Calculated properties

MgZn5O6 (P3m1), F substituting for O (site 2 of 6), 1 in 18 | SevenNet-l3i5 (machine-learned potential) | ΔE_sub -0.2 eV
Ag2SiTeO6 (No. 146), silicon-site bismuth, 1 in 4 | PET-OMat-S (machine-learned potential) | ΔE_sub 5.5 eV
IGZO (No. 160), gallium-site mercury, 1 in 4 | GGA-PBEsol | ΔE_sub 5.6 eV
cryolite-type Na3ScCl6, scandium-site zirconium, 1 in 4 | r²SCAN (remark: doubtful: it includes the strain energy of another functional's geometry) | ΔE_sub 2.0 eV
zirconium nitride (No. 194), nitrogen-site carbon, 1 in 18 | GGA-PBEsol (remark: doubtful: it includes the strain energy of another functional's geometry) | ΔE_sub 2.6 eV
Li7Pb2 (No. 65), lead-site antimony (next to 13 Li and 1 Pb), 1 in 8 | GGA-PBEsol (remark: doubtful: it includes the strain energy of another functional's geometry) | ΔE_sub -1.0 eV
IrPd2 (No. 164), iridium-site copper, 1 in 9 | GGA-PBE | ΔE_sub -0.2 eV
CdGa4As4Se (No. 8), gallium-site zinc (site 2 of 4), 1 in 12 | PET-OMat-S (machine-learned potential) | ΔE_sub 0.5 eV
body-centered tetragonal lithium boron nitride, nitrogen-site silicon, 1 in 8 | MACE-MPA-0 (machine-learned potential) | ΔE_sub 4.0 eV
WMo3Te8 (Pm), Se substituting for Te (site 1 of 8), 1 in 16 | vdW-DF2 (remark: doubtful: it includes the strain energy of another functional's geometry) | ΔE_sub -0.7 eV
PdNiSi (P31m), Sn substituting for Si (next to 3 Ni and 6 Pd), 1 in 9 | optB88-vdW (remark: doubtful: it includes the strain energy of another functional's geometry) | ΔE_sub 0.9 eV
TiTaSi4 (No. 22), titanium-site vanadium, 1 in 6 | GGA-PBE | ΔE_sub 0.7 eV
magnesium telluride (No. 36), tellurium-site phosphorus, under +1.5% of biaxial strain in the (10-10) plane, 1 in 16 | vdW-DF-cx (remark: doubtful: it includes the strain energy of another functional's geometry) | ΔE_sub 2.2 eV
ordered In0.8Ga0.2Sb (No. 8), indium-site zinc (site 3 of 4), 1 in 12 | r²SCAN (remark: doubtful: it includes the strain energy of another functional's geometry) | ΔE_sub 0.6 eV
ordered Rb0.5Na0.5HO (No. 6), rubidium-site cesium, 1 in 6 | GGA-PBE | ΔE_sub 0.1 eV
OsSe2 (Pa-3), Br substituting for Se, 1 in 16 | GGA-PBEsol | ΔE_sub 1.1 eV
tetragonal tin monoxide, tin-site copper, 1 in 16 | rVV10 | ΔE_sub 2.0 eV
delta-MoN (P63mc), In substituting for Mo (site 1 of 2), 1 in 16 | LDA | ΔE_sub 4.1 eV
Zr3VN4 (No. 123), vanadium-site molybdenum, 1 in 4 | PET-OMat-S (machine-learned potential) | ΔE_sub 1.3 eV
CeLaFe2Si2 (P4mm), Sr substituting for La, 1 in 4 | PW91 (remark: doubtful: it includes the strain energy of another functional's geometry) | ΔE_sub 1.0 eV
HgZnSTe (R3m), Al substituting for Hg, 1 in 7 | MACE-MPA-0 (machine-learned potential) | ΔE_sub -1.4 eV
TaW3C4 (No. 25), carbon-site boron (next to 2 Ta and 4 W), 1 in 16 | r²SCAN+rVV10 (remark: doubtful: it includes the strain energy of another functional's geometry) | ΔE_sub 1.2 eV
YAl2N3 (P-3m1), Ti substituting for Al, 1 in 8 | GGA-PBE | ΔE_sub -1.0 eV
Sn3S4Se2, Cl substituting for S (site 2 of 4) in a sheet, 1 in 12 | GGA-PBEsol (remark: doubtful) | ΔE_sub -0.6 eV
ordered HgSe0.75Te0.25 (No. 156), mercury-site bismuth (site 1 of 4), 1 in 16 | r²SCAN+D3(BJ) (remark: doubtful: it includes the strain energy of another functional's geometry) | ΔE_sub 0.8 eV
PtHgIn (No. 156), indium-site silicon (site 3 of 3), 1 in 12 | r²SCAN (remark: doubtful: it includes the strain energy of another functional's geometry) | ΔE_sub 0.5 eV
In2GaSb3 (No. 8), antimony-site arsenic (next to 2 Ga and 2 In), 1 in 15 | PET-MAD-S 1.6 (machine-learned potential) | ΔE_sub -0.1 eV
In5AlP2As4 (Pm), Si substituting for As (site 2 of 4), 1 in 8 | r²SCAN | ΔE_sub 1.8 eV
LiBeAs (No. 129), arsenic-site germanium, 1 in 8 | PET-OMat-S (machine-learned potential) | ΔE_sub 1.4 eV
kotulskite (palladium monotelluride) (No. 194), palladium-site gold, 1 in 16 | GGA-PBEsol | ΔE_sub 0.9 eV
GeSi3C3Sn (P3m1), In substituting for Si (next to 3 C), 1 in 12 | GGA-PBEsol (remark: doubtful) | ΔE_sub -0.1 eV
ordered Cu2Sb0.5As0.5 (No. 99), arsenic-site germanium, 1 in 4 | GGA-PBEsol | ΔE_sub 0.1 eV